First-principles data

When interstitial H near the interface of amorphous Al2O3 on bixbyite In2O3(001) (4.9 Å into the amorphous Al2O3 from interface 2, bonded to 1 O at charge +1, bonded to 2 Al at charge -1) is calculated with r2SCAN meta-GGA (remark: one site in one model; shallow levels aren't counted), the stable charge across the gap of bixbyite In2O3 is 1 e.